First-principles data

Q: What does r2SCAN give for an O atom (neighbours Zn at 2.05 Å (which has 5 O), Zn at 2.21 Å (4 O), In at 2.23 Å (6 O), In at 2.37 Å (6 O); 2.5 Å from the defect) at interstitial H (charge 0; as H on metal; nearest metals Zn at 1.7 Å, In at 2.2 Å, Zn at 2.6 Å, Ga at 3.0 Å and Ga at 3.2 Å) in amorphous oxide with a metal composition of In:Ga:Zn = 5:1:3 (remark: a learned potential made the glass; the structure isn't a minimum in HSE06; this form is never the stable one in HSE06)?
A: The isotropic ¹⁷O hyperfine coupling is -35.9 MHz, the principal ¹⁷O hyperfine value (smallest in size) is -11.3 MHz, the principal ¹⁷O hyperfine value (middle in size) is -11.8 MHz and the principal ¹⁷O hyperfine value (largest in size) is -84.5 MHz.

Task: estimate the r2SCAN+rVV10 result for a short-circuited Mo(110)/Hf0.5Zr0.5O2(001)/Mo(110) capacitor with a polar Pca2_1 film (8 cation planes thick, ordered alloy, bcc Mo strained to fit the film, abrupt single-domain model, polarization counted from cubic fluorite, with 1/2 O added for each outermost cation at its top interface, polarized toward the top interface, planes counted from the interface that the polarization points away from) (remark: not checked against measurements).
Answer: mean cation Bader charge in cation plane 1 2.45 e, mean cation Bader charge in cation plane 2 2.67 e, mean cation Bader charge in cation plane 3 2.67 e, mean cation Bader charge in cation plane 4 2.67 e, mean cation Bader charge in cation plane 5 2.67 e and mean cation Bader charge in cation plane 6 2.67 e

Task: estimate the transition-state theory on optB88-vdW//r2SCAN+rVV10 result for H2 adsorbed on clean Rh(111) surface (0.99 nm² periodic slab, gas held at 10 Pa) (remark: not checked against measurements; its electronic state is in doubt; r2SCAN+rVV10's magnetism here may be an artefact; the adsorbed molecule has a nearly broken bond).
Answer: log10 of the equilibrium fractional coverage by the intact molecule, ignoring reactions (250 °C) -5.8

Task: estimate the r2SCAN+rVV10 result for one Hf atom on free-standing monolayer h-BN with a single N vacancy (where it lands from below).
Answer: Bader charge of Hf 0.91 e, Hirshfeld moment of Hf 0.64 μB, net spin moment 1 μB and shortest Hf-B distance 2.26 Å

Task: estimate the r2SCAN+rVV10 result for a single copper adatom on W(110) whose surface layer is a quarter Mo (remark: the added element's arrangement is assumed).
Answer: distance to the nearest W atom (at its lowest site) 2.51 Å, height above the clean surface's outermost atom (at its lowest site) 1.87 Å, Bader charge (at its lowest site) -0.26 e and magnitude of its Hirshfeld spin moment (at its lowest site) 0.00 μB

Q: What does ωB97M-V//ωB97X-D3(BJ) give for the gas-phase dissociation TaCl4(dmae)⁺ → TaCl4 + dmae⁺ (rearranged) (dmae: 2-dimethylaminoethoxo) (remark: not checked against measurements)?
A: The dissociation energy at 0 K is 0.38 eV.

Task: estimate the HSE06-D3(BJ)//r2SCAN+rVV10 result for the reaction OH* + CF3COOH → O2CCF3* + H2O (surface group's replacement) on α-cristobalite SiO2(101) with 4.9 single silanols per nm² (1.63 nm² cell) (remark: not checked against measurements).
Answer: adsorption energy before reaction (negative if bound) -0.86 eV, reaction energy (from the separated reactants to the separated products) 0.05 eV, reaction energy (from the separated reactants to the separated products, at the best site found) 0.00 eV, reaction energy (from the separated reactants to the adsorbed products, before desorption) -0.43 eV and desorption energy of the gaseous product 0.48 eV

Task: estimate the unimolecular rate theory on ωB97M-V//PBE0-D3(BJ) result for gaseous PtO2 (N2 bath gas at 100 Pa, reactant at 10 Pa) (remark: this method missed its lab check on main-group rates; unsure, as CCSD(T) disagrees; spin-contaminated).
Answer: log10 of the total one-step unimolecular decomposition rate in s⁻¹ (100 °C) -36.3, log10 of the total one-step unimolecular decomposition rate in s⁻¹ (200 °C) -26.5, log10 of the total one-step unimolecular decomposition rate in s⁻¹ (300 °C) -20.1 and log10 of the total one-step unimolecular decomposition rate in s⁻¹ (400 °C) -15.6

Q: What does LDA give for tetragonal (P42/nmc) ZrO2 (clamped to the polar phase's (011) plane at +2% biaxial strain, in its own lowest orientation) (remark: the same calculation in r2SCAN+rVV10 missed its lab check; the tetragonal cell is distorted, and is tetragonal only on average; linear only in small fields; functionals disagree widely; the atoms moved further after the cell was relaxed, which leaves some stress)?
A: The mean static permittivity (at fixed strain) is 22.9, the static permittivity normal to the film (at fixed strain, with its fourfold axis in the film's plane) is 34.0, the lowest principal static permittivity (at fixed strain) is 16.4, the middle principal static permittivity (at fixed strain) is 18.4 and the highest principal static permittivity (at fixed strain) is 34.0.

Q: What does r2SCAN+rVV10 give for an adatom of S on free-standing monolayer MoS2 (2H) under 4% biaxial tension?
A: The most stable charge with Fermi level in mid gap is 0.00 e.

Task: estimate the DD-RSH-CAM result for Te_Si in Si (remark: a less sure level; may be too deep).
Answer: transition level above valence band (+1/0) 0.86 eV and transition level below conduction band (+1/0) 0.23 eV
As measured, Si (Fd-3m) has a defect level below the conduction band of 202 meV (for Te, donor, thermal ionisation energy) and a defect level below the conduction band of 0.19 eV (for Te, deep donor, Te-implanted, pulsed ruby laser annealed, temperature-dependent Hall).

Task: estimate the LAK ΔSCF on r2SCAN geometries result for a Zn atom (neighbours O at 1.87, 1.92, 1.98 and 2.04 Å; nearest metal Zn at 3.11 Å) in amorphous phase of InGaZnO4 (3 K/ps quench) (pristine structure from quench run 5) (remark: not checked against measurements; a learned potential made the glass).
Answer: core-level Zn 2p binding-energy shift (relative to its element's mean in the defect-free film) -0.61 eV

Task: estimate the r2SCAN-D4//ωB97X-D3(BJ) result for the separation of gas-phase Co(O2CH) into neutral Co and O2CH fragments (remark: not checked against measurements).
Answer: bond dissociation energy at 0 K 3.67 eV

Q: What does transition-state theory on r2SCAN+rVV10 (no better than guessing on published processes) give for the initial uptake of BCl3 with no inhibitor on bare (100)-oriented Si substrate with p(2×2)-ordered buckled dimers vs. an a-SiO2 substrate with 4.1 surface OH groups/nm² (gas-phase precursor at a pressure of 10 Pa) (remark: this method missed its lab check on sticking probabilities; first steps on ideal surfaces, not a film's selectivity; one patch of a glass that a learned potential made; the limits are for a further step that takes 1 s or no time; the slab has a lower form; this approach missed its lab check on selectivity; uptake on bare Si may be too high)?
A: The lower limit of log10 of the uptake rate on bare Si over that on SiO2 (500 °C) is -0.5, the lower limit of log10 of the uptake rate on bare Si over that on SiO2 (600 °C) is -1.8, the upper limit of log10 of the uptake rate on bare Si over that on SiO2 (500 °C) is 0.9 and the upper limit of log10 of the uptake rate on bare Si over that on SiO2 (600 °C) is 1.2.

Task: estimate the r2SCAN+rVV10 result for pseudomorphic titanium on molybdenum (100).
Answer: biaxial misfit strain (positive if stretched) (against bcc (100) at the same volume per atom) -3.3 %

Task: estimate the optB88-vdW//r2SCAN+rVV10 result for the reaction Hf(NMe2)4 → Hf(NMe2)3* + NMe2* (Hf(NMe2)4 = tetrakis(dimethylamido)hafnium) at a full inhibitor layer of 1,2,4-triazole (bound by triazole → C2H3N3*; 3.8 per nm²), less one molecule per cell, on clean Ru(0001) surface (1.57 nm² surface unit cell) (remark: not checked against measurements; the inhibitors move aside, over an unknown barrier).
Answer: reaction energy (from the separated reactants to the adsorbed products) -1.60 eV

Task: estimate the scalar-relativistic MP2 result for a single gas-phase pair of neutral As and Cs atoms (lowest-lying state found, classical elastic scattering, repulsive part of the interaction, vs. relative kinetic energy) (remark: not checked against measurements).
Answer: momentum-transfer cross section (at 100 eV) 5.26 Å² and momentum-transfer cross section (at 300 eV) 3.22 Å²

Q: What does r2SCAN give for Ca-doped m-Hf0.5Zr0.5O2 (P21/c), 3.12 cat% Ca, with 1.56% compensating O vacancies (Zr16Hf15CaO63 SQS supercell, one configuration, matched to the polar phase's (111) plane at +1% biaxial strain, own lowest-energy orientation) (remark: not checked against measurements)?
A: The energy relative to the polar Pca21 film is 26.5 meV per formula unit.

Q: What does ωB97M-V//ωB97X-D3(BJ) give for the gas-phase dissociation FeCp(CO)⁺ → Fe(CO)⁺ + Cp (remark: not checked against measurements; a ground state's spin is unsure)?
A: The dissociation energy at 0 K is 3.48 eV.

Task: estimate the LC-ωPBE-D3(BJ)/SMD//B3LYP-D4 result for the aqueous cleavage of the B-O bond of B(OH)2-OSi(OH)3 (a cluster model of borosilicate glass) by HF with H3PO4 (associative mechanism, not the lowest pathway located, 3 additional explicit waters, preformed etchant complex at 1 mol/L) (remark: this method missed its lab check).
Answer: Gibbs energy barrier at 25 °C (largest rise from the reactants or any minimum reached first) 64.4 kJ/mol

Q: What does r2SCAN+rVV10 give for wurtzite AlN with La on 33.3% of the cation sites ((0001) film at -2% biaxial strain, one quasi-random Al32La16N48 cell) (remark: this method missed its lab check)?
A: The electromechanical coupling kt² is 1.5 %.

Q: What does CCSD(T)//ωB97X-D3(BJ) give for the gas-phase dissociative electron attachment e⁻ + AlCpMe2 → AlCpMe + CH3⁻ (remark: not checked against measurements)?
A: The thermochemical threshold energy at 0 K is 3.24 eV.

Q: What does RPBE on rescaled rev-vdW-DF2 geometries give for O in place of one Cu atom 1.0 Å below the Al-terminated θ-CuAl2(001) surface (O relaxes off the site) (remark: the same calculation in rev-vdW-DF2 missed its lab check on pure metals)?
A: The substitution energy (O taken from gaseous H2O minus H2, Cu returned to solid Cu) is -0.65 eV.

Task: estimate the PBEsol result for H_O in monoclinic HfO2 in P2_1/c (O_3c site, charge state q = +1).
Answer: distance from H to Hf (the nearest Hf) 2.10 Å, stretching force constant between H and Hf (the nearest Hf) 1.6 eV/Å², distance from H to Hf (the 2nd nearest Hf) 2.16 Å, stretching force constant between H and Hf (the 2nd nearest Hf) 0.3 eV/Å², distance from H to Hf (the 3rd nearest Hf) 2.17 Å and stretching force constant between H and Hf (the 3rd nearest Hf) 0.4 eV/Å²